DFT results

Calculations on LaAuAs (lanthanum gold arsenide) (#194) with vdW-DF-cx yield a N(E) within ~0.4 eV of E$_{F}$ of 0.650 states/eV per atom.